{"compound": "Ir self-diffusion along the Σ3 (111)[1-10] symmetric tilt grain boundary in fcc Ir", "method": "r²SCAN", "remark": "this method missed its lab check", "energy barrier for iridium-vacancy migration parallel to [1-10] [eV]": 2.24, "energy barrier for iridium-vacancy migration parallel to [11-2] [eV]": 2.24, "Ir SIA migration energy along [1-10] [eV]": 0.19, "Ir SIA migration energy along [11-2] [eV]": 0.19}
{"compound": "Ir self-diffusion along the coincidence interface of Ir(111) with N-terminated wurtzite AlN(000-1)", "system": "commensurate 4:3 interface supercell, rotated 30°, AlN strained 1%/1%", "method": "r²SCAN", "remark": "this method missed its lab check; an idealized interface", "energy barrier for iridium-vacancy migration parallel to [-101] [eV]": 1.46, "energy barrier for iridium-vacancy migration parallel to [1-21] [eV]": 1.46, "Ir SIA migration energy along [-101] [eV]": 2.36, "Ir SIA migration energy along [1-21] [eV]": 2.36}